We ran v2-sregTM on GaAl6P3As4 in P-1 and found that its DOS within ~0.4 eV of E_F is 0.350 states/eV per atom.